## ordered Mg<sub>0.75</sub>Zn<sub>0.25</sub>Se<sub>0.25</sub>Te<sub>0.75</sub> (Cm), +0.75% biaxial strain in the (100) plane
DSH results
calculated band gap: 3.09 eV

## rock-salt gallium nitride (Fm-3m), +1% uniaxial strain along [001]
AM05 results
calculated band gap: 0.48 eV
measured: unstrained GaN (2H, P63mc): band gap 3.39 eV (direct)

## InGa<sub>5</sub>AlAs<sub>7</sub> (R3m)
r²SCAN+SOC results
calculated band gap: 0.53 eV

## ordered YScSe<sub>1.5</sub>S<sub>0.5</sub> (Pm), -3% biaxial strain in the (001) plane
HSE results
calculated band gap: 0.00 eV

## B2 AuMg (Pm-3m), +0.75% biaxial strain in the (001) plane
HSE results
calculated band gap: 0.00 eV

## Al<sub>7</sub>P<sub>2</sub>Sb<sub>5</sub> (R3m), on the lattice of Ga7P2Sb5
HISS+SOC results
calculated band gap: 1.03 eV

## CsK<sub>2</sub>ScP<sub>2</sub>O<sub>8</sub> (P-3m1), +2.4% uniaxial strain along [11-20]
HSE results
calculated band gap: 5.98 eV

## Pd<sub>8</sub>Te (I4/mmm), -1% uniaxial strain along [001]
HSE results
calculated band gap: 0.00 eV

## MgZr<sub>2</sub>In (Cmmm)
HISS results
calculated band gap: 0.00 eV

## NiTe (nickel(II) telluride) (R-3m)
r²SCAN+D3(BJ) results
calculated band gap: 0.00 eV

## Ba<sub>2</sub>FeH<sub>6</sub> (Fm-3m)
TPSSh results
calculated band gap: 2.55 eV

## Sn<sub>4</sub>CGe<sub>3</sub> (Amm2)
HSE results
calculated band gap: 0.00 eV

## Sc<sub>4</sub>As<sub>3</sub>S (Cmmm)
MS-PBEl results
calculated band gap: 0.00 eV

## K2MgC2O6 (R-3m)
AM05 results
calculated band gap: 4.08 eV

## rutile germanium dioxide
GGA-PBEsol results
calculated band gap: 1.56 eV
measured: band gap 4.68 eV (rutile)

## ordered GaAs<sub>0.8</sub>Sb<sub>0.2</sub> (R3m), at 1.5 GPa
PBE0 results
calculated band gap: 1.19 eV

## stannite-type CuZn<sub>2</sub>InS<sub>4</sub>, +2.4% uniaxial strain along [110]
GGA-PBEsol results
calculated band gap: 0.73 eV

## Nb<sub>4</sub>B<sub>2</sub>SnAs (P-6m2)
GGA-PBEsol results
calculated band gap: 0.00 eV

## Sr<sub>2</sub>NH (strontium nitride hydride) (R3m), on the lattice of Ba2NH
HSE results
calculated band gap: 2.58 eV

## Pb<sub>3</sub>Se<sub>2</sub>Te (P2<sub>1</sub>/m)
WC results
calculated band gap: 0.53 eV

## NbP<sub>2</sub> (niobium diphosphide) (C2/m), +1% biaxial strain in the (001) plane
BLYP results
calculated band gap: 0.00 eV

## Au2AlGaS4 (I-4), on the lattice of Ag2AlGaS4
HSE results
calculated band gap: 1.46 eV

## BaMgOPo (P6<sub>3</sub>mc), +1% biaxial strain in the (0001) plane
HSE results
calculated band gap: 2.57 eV

## BaSrN2Cl (P-1)
HSE results
remark: doubtful: a missing or small moment may come from starting with too little spin, or none
calculated band gap: 0.00 eV